Compound	System	Method	Remark	Transition level above valence band of amorphous In2O3 (+5/+4) [eV]
near-interfacial V_O defect with one S atom added, a-HfO2 on a-In2O3	a-In2O3 side of interface 1, d = 2.4 Å	HSE	one site in one model; a metastable level; the glass itself may hold the carrier; the passivant doesn't stay bonded at the defect; includes a wider rearrangement of the stack; this method missed its lab check	1.36